First-principles data

indium gallium aluminum sulfide In$_2$GaAlS$_6$ (C2/c), (010) facet, slab thickness = 7.8 Å
functional: r²SCAN
E$_{vac}$ − E$_{CBM}$: 4.86 eV